First-principles data

α-cristobalite SiO2(101) surface with 4.9 single silanol groups per nm², Cl atom (in Cl3HOW; bonded to W; one of 2 alike) of the adsorbed product of the step O-WCl4* + H2O → O-WCl3(OH)* + HCl (earlier: WCl5 binds at O-H and loses Cl as HCl), θ = 0.61 nm⁻² by r2SCAN ΔSCF on r2SCAN+rVV10 geometries (remark: its lab check passed, but had no case like this; the product may have lower forms) -> BE(Cl 2p3/2) relative to E_vac of the surface prior to adsorption (single-line experimental calibration) 204.82 eV
O-precovered Ru(0001) (0.25 ML, hcp sites, 2×2), Cl atom (bonded to 3 Ru of the surface; one of 2 alike) of reacted PCl3 (split into ClP (on O and Ru) and 2 × Cl (on Ru)), θ = 0.99 nm⁻² by r2SCAN ΔSCF on r2SCAN+rVV10 geometries (remark: its lab check passed, but had no case like this; other products may be lower) -> Cl 2p3/2 BE (vs. EF, one-point calibration to experiment) 198.42 eV
bare, unpassivated (0001) surface of the α polymorph of Al2O3, Cl atom (bonded to Al of the surface) of the adsorbed product of the step MoCl5 → MoCl4* + Cl*, θ = 0.73 nm⁻² by PBEsol ΔSCF on r2SCAN+rVV10 geometries (remark: its lab check passed, but had no case like this; the product may have lower forms) -> BE(Cl 2p3/2) relative to E_vac of the surface prior to adsorption (single-line experimental calibration) 203.53 eV
clean Si(100)-p(2×2) with buckled dimers, Cl atom (bonded to Si of the surface; one of 2 alike) of reacted ZrCl4 (split into Cl2Zr (on Si) and 2 × Cl (on Si)), θ = 0.85 nm⁻² by PBEsol ΔSCF on r2SCAN+rVV10 geometries (remark: its lab check passed, but had no case like this; other products may be lower) -> BE(Cl 2p3/2) relative to E_vac of the surface prior to adsorption (single-line experimental calibration) 203.85 eV
(2×2)-O_fcc/Ir(111) at θ_O = 0.25, Cl atom (bonded to Mo, and to Ir of the surface; one of 2 alike) of intact adsorbed MoO2Cl2, θ = 0.98 nm⁻² by PBEsol ΔSCF on r2SCAN+rVV10 geometries (remark: its lab check passed, but had no case like this; a bond of the surface opens) -> Cl 2p3/2 BE (vs. EF, one-point calibration to experiment) 198.43 eV